Simulation summary

gaseous TiI (name: titanium monoiodide) was studied in B2GP-PLYP-D3(BJ)//ωB97X-D3(BJ), where its vertical ionisation energy (VIE) equals 6.85 eV. Within B2GP-PLYP-D3(BJ)//ωB97X-D3(BJ), gaseous GeCl3I (name: trichloroiodogermane) is found to have a vertical ionisation energy (VIE) of 10.26 eV. gaseous Ru(OMe)2 (name: dimethoxoruthenium) was studied in CCSD(T)//ωB97X-D3(BJ) (remark: not checked against measurements; spin-contaminated), where its vertical ionisation energy (VIE) equals 8.35 eV. gaseous PdH2 (name: palladium dihydride) was studied in B2GP-PLYP-D3(BJ)//ωB97X-D3(BJ) (remark: not checked against measurements; a species has a lower, rearranged form; spin-contaminated), where its vertical ionisation energy (VIE) equals 9.42 eV. gaseous NbH2 (name: niobium dihydride) was studied in r2SCAN-D4//ωB97X-D3(BJ) (remark: not checked against measurements; not a one-electron transition, so may not be a spectrum's first strong band), where its vertical ionisation energy (VIE) equals 7.70 eV. Within PBE0-D3(BJ)//ωB97X-D3(BJ), gaseous Mg(OAc)2 (name: bis(acetato)magnesium) (remark: not checked against measurements) is found to have a vertical ionisation energy (VIE) of 10.38 eV and an adiabatic ionization potential with rearrangement of the cation of 9.79 eV. Within B2GP-PLYP-D3(BJ)//ωB97X-D3(BJ), gaseous Ir(acac)(chd) (name: (acetylacetonato)(1,3-cyclohexadiene)iridium) (remark: not checked against measurements) is found to have a vertical ionisation energy (VIE) of 7.24 eV, an ionization energy (adiabatic) of 7.07 eV, an EA_ad of 0.03 eV and an anion vertical electron detachment energy (VEDE) of 0.23 eV. Within PBE0-D3(BJ)//ωB97X-D3(BJ), gaseous TaCl(OH) (name: chloro(hydroxo)tantalum) (remark: not checked against measurements; a ground state's spin is unsure) is found to have a vertical ionisation energy (VIE) of 7.63 eV, an ionization energy (adiabatic) of 7.27 eV, a vertical electron affinity (VEA) of 0.90 eV, an EA_ad of 0.92 eV and an anion vertical electron detachment energy (VEDE) of 0.96 eV. Within PBE0-D3(BJ)//ωB97X-D3(BJ), gaseous SiMe2(OSiH3) (name: dimethyl(siloxo)silicon) (remark: not checked against measurements) is found to have a vertical ionisation energy (VIE) of 7.42 eV, an ionization energy (adiabatic) of 6.13 eV, a vertical electron affinity (VEA) of 0.37 eV, an EA_ad of 1.05 eV and an anion vertical electron detachment energy (VEDE) of 1.73 eV. Within CCSD(T)//ωB97X-D3(BJ), gaseous SbH2Ph (name: dihydrido(phenyl)antimony) (remark: not checked against measurements; an electronic state is unsure) is found to have a vertical ionisation energy (VIE) of 9.26 eV. Within PBE0-D3(BJ)//ωB97X-D3(BJ), gaseous GaBr3(NCMe) (name: (acetonitrile)tribromogallium) (remark: not checked against measurements) is found to have a vertical ionisation energy (VIE) of 9.34 eV, an ionization energy (adiabatic) of 8.97 eV, an adiabatic electron affinity (anion is a weakly bound complex of fragments) of 1.74 eV and a vertical detachment energy of the anion (weakly bound fragments) of 3.63 eV. Within CCSD(T)//ωB97X-D3(BJ), gaseous AsCl2(NCO) (name: dichloro(isocyanato)arsine) (remark: not checked against measurements) is found to have a vertical ionisation energy (VIE) of 11.03 eV, an ionization energy (adiabatic) of 10.23 eV, a vertical electron affinity (VEA) of 0.06 eV, an EA_ad of 1.82 eV and an anion vertical electron detachment energy (VEDE) of 3.80 eV. gaseous Te(iPr) (name: isopropyltellurium) was studied in r2SCAN-D4//ωB97X-D3(BJ) (remark: not checked against measurements; a structure keeps a stray imaginary mode), where its vertical ionisation energy (VIE) equals 8.05 eV, its ionization energy (adiabatic) equals 8.02 eV, its vertical electron affinity (VEA) equals 1.67 eV and its EA_ad equals 1.72 eV. gaseous Ru(MeCp) (name: (methylcyclopentadienyl)ruthenium) was studied in CCSD(T)//ωB97X-D3(BJ), where its vertical ionisation energy (VIE) equals 5.51 eV. gaseous TiCpBr2 (name: dibromo(cyclopentadienyl)titanium) was studied in PBE0-D3(BJ)//ωB97X-D3(BJ) (remark: not checked against measurements), where its vertical ionisation energy (VIE) equals 7.74 eV, its ionization energy (adiabatic) equals 7.65 eV, its vertical electron affinity (VEA) equals 1.33 eV, its EA_ad equals 1.63 eV and its anion vertical electron detachment energy (VEDE) equals 1.88 eV. Within CCSD(T)//ωB97X-D3(BJ), gaseous RhH(PF3) (name: hydrido(trifluorophosphine)rhodium) (remark: not checked against measurements) is found to have a vertical ionisation energy (VIE) of 8.40 eV, an ionization energy (adiabatic) of 8.07 eV, a vertical electron affinity (VEA) of 0.71 eV, an EA_ad of 1.43 eV and an anion vertical electron detachment energy (VEDE) of 2.85 eV. gaseous Sb(NH2)3 (name: triamidoantimony) was studied in B2GP-PLYP-D3(BJ)//ωB97X-D3(BJ) (remark: not checked against measurements), where its vertical ionisation energy (VIE) equals 8.77 eV and its ionization energy (adiabatic) equals 8.12 eV. Within ωB97M-V//ωB97X-D3(BJ), gaseous Ti(OiPr)2 (name: diisopropoxotitanium) (remark: not checked against measurements) is found to have a vertical ionisation energy (VIE) of 6.37 eV, an ionization energy (adiabatic) of 6.15 eV, a vertical electron affinity (VEA) of 0.54 eV, an EA_ad of 0.64 eV and an anion vertical electron detachment energy (VEDE) of 0.65 eV. gaseous Si(nPr)Cl2 (name: dichloro(propyl)silicon) was studied in CCSD(T)//ωB97X-D3(BJ) (remark: not checked against measurements), where its vertical ionisation energy (VIE) equals 8.22 eV, its ionization energy (adiabatic) equals 7.03 eV, its vertical electron affinity (VEA) equals 1.33 eV and its anion vertical electron detachment energy (VEDE) equals 2.98 eV. gaseous NHtBu (name: tert-butylaminyl radical) was studied in PBE0-D3(BJ)//ωB97X-D3(BJ) (remark: not checked against measurements), where its vertical ionisation energy (VIE) equals 9.69 eV, its adiabatic ionization potential with rearrangement of the cation equals 4.94 eV, its vertical electron affinity (VEA) equals 0.45 eV and its anion vertical electron detachment energy (VEDE) equals 0.68 eV. Within r2SCAN-D4//ωB97X-D3(BJ), gaseous Mo(O)H (name: hydridooxomolybdenum) (remark: not checked against measurements) is found to have a vertical ionisation energy (VIE) of 8.19 eV, an ionization energy (adiabatic) of 8.02 eV and a vertical electron affinity (VEA) of 0.99 eV. gaseous RuCpCl(CO) (name: carbonylchloro(cyclopentadienyl)ruthenium) was studied in PBE0-D3(BJ)//ωB97X-D3(BJ) (remark: not checked against measurements), where its vertical ionisation energy (VIE) equals 8.07 eV, its ionization energy (adiabatic) equals 7.84 eV, its vertical electron affinity (VEA) equals 1.41 eV, its EA_ad equals 1.77 eV and its anion vertical electron detachment energy (VEDE) equals 2.06 eV. gaseous HfHCl2 (name: dichlorohydridohafnium) was studied in CCSD(T)//ωB97X-D3(BJ) (remark: not checked against measurements), where its vertical ionisation energy (VIE) equals 7.95 eV, its ionization energy (adiabatic) equals 7.58 eV, its vertical electron affinity (VEA) equals 1.13 eV, its EA_ad equals 1.19 eV and its anion vertical electron detachment energy (VEDE) equals 1.27 eV. gaseous MoCl(NMe2) (name: chloro(dimethylamido)molybdenum) was studied in ωB97M-V//ωB97X-D3(BJ) (remark: not checked against measurements), where its vertical ionisation energy (VIE) equals 7.48 eV, its ionization energy (adiabatic) equals 6.90 eV and its vertical electron affinity (VEA) equals 0.82 eV. Within r2SCAN-D4//ωB97X-D3(BJ), gaseous Al(vinyl) (name: vinylaluminium) (remark: not checked against measurements) is found to have a vertical ionisation energy (VIE) of 7.71 eV and an ionization energy (adiabatic) of 7.59 eV. gaseous Rh(allyl)(CO)2 (name: (allyl)dicarbonylrhodium) was studied in ωB97M-V//ωB97X-D3(BJ) (remark: not checked against measurements), where its vertical ionisation energy (VIE) equals 7.98 eV, its ionization energy (adiabatic) equals 7.70 eV, its EA_ad equals 0.28 eV and its anion vertical electron detachment energy (VEDE) equals 0.94 eV. gaseous MoOBr (name: bromooxomolybdenum) was studied in r2SCAN-D4//ωB97X-D3(BJ) (remark: not checked against measurements), where its vertical ionisation energy (VIE) equals 8.42 eV, its ionization energy (adiabatic) equals 8.24 eV and its vertical electron affinity (VEA) equals 1.24 eV. Within PBE0-D3(BJ)//ωB97X-D3(BJ), gaseous CuCp(OH2) (name: aqua(cyclopentadienyl)copper) (remark: not checked against measurements) is found to have a vertical ionisation energy (VIE) of 6.87 eV, an adiabatic ionization potential with rearrangement of the cation of 6.68 eV, a vertical electron affinity (VEA) of 0.31 eV, an adiabatic electron affinity (anion is a weakly bound complex of fragments) of 0.39 eV and a vertical detachment energy of the anion (weakly bound fragments) of 1.61 eV. Within PBE0-D3(BJ)//ωB97X-D3(BJ), gaseous BF2Br (name: bromodifluoroborane) is found to have a vertical ionisation energy (VIE) of 11.70 eV and an ionization energy (adiabatic) of 11.37 eV. gaseous Sn(OH)(dmap) (name: (1-dimethylamino-2-propoxo)(hydroxo)tin) was studied in ωB97M-V//ωB97X-D3(BJ) (remark: not checked against measurements), where its vertical ionisation energy (VIE) equals 8.29 eV and its ionization energy (adiabatic) equals 7.84 eV. gaseous GaCl2(NH3) (name: amminedichlorogallium) was studied in CCSD(T)//ωB97X-D3(BJ) (remark: not checked against measurements), where its vertical ionisation energy (VIE) equals 7.98 eV, its ionization energy (adiabatic) equals 6.62 eV, its vertical electron affinity (VEA) equals 1.45 eV, its adiabatic electron affinity (anion is a weakly bound complex of fragments) equals 2.42 eV and its vertical detachment energy of the anion (weakly bound fragments) equals 4.01 eV. gaseous BeI2 (name: beryllium diiodide) was studied in PBE0-D3(BJ)//ωB97X-D3(BJ) (remark: not checked against measurements), where its vertical ionisation energy (VIE) equals 9.56 eV, its ionization energy (adiabatic) equals 9.60 eV, its EA_ad equals 0.81 eV and its anion vertical electron detachment energy (VEDE) equals 1.75 eV.